Calculated properties

clean Mo(110), MoO2Cl2 adsorbed on a full inhibitor layer of N,N-dimethylaniline (bound by PhNMe2 → C8H10N* + ½ H2; 2.0 per nm²), less one molecule per cell,, 1.54 nm² cell | transition-state theory on rev-vdW-DF2//r²SCAN+rVV10 (remark: not checked against measurements; with estimated vibrations) | molecular desorption activation energy from the local Arrhenius slope at 400 °C 4.11 eV | log10 of the rate constant for non-dissociative desorption in s⁻¹ at 250 °C -21.4 | log10 of the rate constant for non-dissociative desorption in s⁻¹ at 400 °C -12.6 | log10 of the rate constant for non-dissociative desorption in s⁻¹ at 550 °C -7.0
H3PO4-assisted hydrolysis of the Si–N bond in the silicon nitride cluster model SiF3-N(SiH3)2 in aqueous solution, 3 further explicit waters, etchant at 1 mol/L, associative path | PBE0-D3(BJ)/SMD//B3LYP-D4 (remark: this method missed its lab check; in ωB97M-V/SMD it lies below a neighboring minimum, so is no barrier from that side) | free energy of the second transition state (2 hydrogen transfers) with respect to the isolated reactants at 25 °C 20.8 kJ mol⁻¹
the gas-phase dissociative electron attachment e⁻ + SnF4(NCMe) → SnF3(NCMe) + F⁻, NCMe: acetonitrile | B2GP-PLYP-D3(BJ)//ωB97X-D3(BJ) (remark: not checked against measurements) | Eth (thermochemical, 0 K) 1.41 eV
non-crystalline Ga-Zn oxide of metal composition Ga:Zn = 1:5, O atom (neighbours Zn at 1.97 Å (which has 4 O), Ga at 1.97 Å (5 O), Zn at 2.03 Å (5 O); 3.22 Å from the defect) at an O vacancy holding two H (charge 0; as two H on metals; the missing O was bonded to 2 Ga and 1 Zn; nearest metals Ga at 1.7 Å, Zn at 1.9 Å, Ga at 2.9 Å, Zn at 3.4 Å and Zn at 3.6 Å) | HSE06 ΔSCF on r²SCAN geometries (remark: not checked against measurements; a learned potential made the glass; includes a lasting rearrangement of the glass) | O 1s chemical shift in binding energy, referenced to the average of all O sites in the defect-free film -0.90 eV
amorphous SiO2 terminated with free OH groups at 1.4 per nm², etch step (*O)2SiF2 + HCl(g) → (*O)SiClF2 + *OH (HCl breaking the Si-O back bond; once the site has reacted with 1 HF), at the Si that starts bonded to F at 1.58, F at 1.58, O at 1.59 and O at 1.60 Å, whose 1.60 Å bond breaks, 1.45 nm² cell | transition-state theory on RPBE//r²SCAN+rVV10 (remark: r2SCAN+rVV10 missed its lab check on barriers; one patch of a glass that a learned potential made; one site of one small amorphous model; the surface is metastable, as it has a lower form) | log₁₀ of the barrier-crossing rate (s⁻¹ per free site) from the gas phase at 25 °C and 1 Torr -21.6 | log₁₀ of the barrier-crossing rate (s⁻¹ per free site) from the gas phase at 250 °C and 1 Torr -11.3 | log₁₀ of the barrier-crossing rate (s⁻¹ per free site) from the gas phase at 600 °C and 1 Torr -5.8
Pd2Al3 (P-3m1, trigonal), antisite palladium on the aluminum sublattice (Pd_Al), the 1a Al site | PBEsol + dilute-defect thermodynamics (remark: not checked against measurements) | E_f,eff (low T, stoichiometric composition) 2.86 eV
rutile phase of TiO2, (100) film strained 50% of the way to the lattice of RuO2, space group Pnn2, the ideal rutile cell's axes | r²SCAN+rVV10 (remark: not checked against measurements) | lattice constant a 4.563 Å | unit cell parameter b 4.525 Å | length of lattice vector c 3.028 Å | volume per f.u. 31.26 Å3
near-interface O dangling bond back-bonded to two Hf for amorphous HfO2 on monolayer WS2, 1.1 Å into the amorphous HfO2 from interface 2, total charge 0, reaction: O-H + H′2 → O-H′ + HH′ | HSE06+D3(BJ) + transition-state theory with a kT/h prefactor (remark: one path at one site in one model; not checked against measurements) | log10 kf (kf in s⁻¹, ZPE-corrected) at 125 °C -22.0 | log10 kf (kf in s⁻¹, ZPE-corrected) at 400 °C -7.5 | base-10 logarithm of the reverse rate constant (s⁻¹) including zero-point energy at 125 °C -22.0 | base-10 logarithm of the reverse rate constant (s⁻¹) including zero-point energy at 400 °C -7.5
bare W(110), reaction MoCl5 → MoCl4* + Cl* at a full inhibitor layer of trimethoxy(propyl)silane (bound by Si(nPr)(OMe)3 → SiC5H13O2* + CH2O* + ½ H2; 2.0 per nm²), less one molecule per cell,, 1.48 nm² cell | r²SCAN+rVV10 (remark: not checked against measurements; from a constrained structure, not a true saddle; other bonds change too; the reference layer relaxed to a lower form) | ΔE‡ relative to the separated reactants -6.29 eV | transition-state energy relative to the adsorbed state 0.50 eV | change in transition-state energy due to the inhibitor (inhibited − uninhibited, most favorable site on each) 0.47 eV
Cu at the (11-21)[1-100] symmetric tilt grain boundary of hcp Ru, one solute atom per 0.84 nm² | r2SCAN (remark: only its sign was checked against measurements; the host has moments that may be an artifact) | Rice-Wang change in cleavage work per impurity atom (negative when embrittling), impurity at its minimum-energy site on either cleaved surface -0.89 eV | solute-induced change in work of separation, with the solute at its most stable site on either fracture surface -0.17 J/m²
vapor-phase conversion of Ga(C2H5)3 and Si2H6 into GaH(C2H5)2 and CH3CH2SiH2SiH3 by exchange of ligands | transition-state theory with Eckart tunneling on PW6B95-D3(BJ)//ωB97X-D3(BJ) (remark: not checked against measurements) | log10(k∞/cm³ molecule⁻¹ s⁻¹) at 100 °C -28.8 | log10(k∞/cm³ molecule⁻¹ s⁻¹) at 200 °C -25.9 | log10(k∞/cm³ molecule⁻¹ s⁻¹) at 300 °C -24.0 | log10(k∞/cm³ molecule⁻¹ s⁻¹) at 400 °C -22.7
Hf(OiPr)4 adsorbed on TiN(111), with a full layer of O in the places of the next N, coverage 0.68 per nm², intact | r²SCAN+rVV10 (remark: an idealized termination; at best metastable, as a reacted form is lower in r2SCAN+rVV10; a bond of the surface opens) | Bader charge on the adsorbate (net, positive for electron loss) 0.25 e | adsorption-induced work function change -1.55 eV
gaseous B(NH2)⁺, doublet, cation of: amidoboron | ωB97X-D3(BJ) | ZPE correction 0.712 eV
bare GaP(110) | r²SCAN ΔSCF on r²SCAN+rVV10 geometries (remark: its calibration, in a metal, may not carry over) | Ga 2p3/2 binding energy (interior line, about 4 Å deep, referenced to the vacuum level, calibrated to one measured line) 1122.05 eV
β-Si3N4(0001) with 6.0 NH2 and 6.0 NH per nm², after F-for-NH2 exchange at 6.0 per nm², reaction NH2(surface) + HF(g) → F(surface) + NH3(g), 1.50 nm² cell | HSE06//r²SCAN+rVV10 (remark: not checked against measurements) | average reaction energy from zero to this coverage -1.02 eV | average reaction energy from 4.0 per nm² to this coverage -0.93 eV
gaseous TaO2I, name: iododioxotantalum | ωB97M-V//ωB97X-D3(BJ) (remark: not checked against measurements; probably a little low, as the bonds to iodine come out too short) | vertical electron affinity 2.63 eV | vertical photodetachment energy of the anion 2.98 eV